DFT results

HSE06 predicts that CaSnO2 [Pmmn] has a theoretical smallest direct gap of 1.311 eV and a median energy of the optical transitions of 3.140 eV.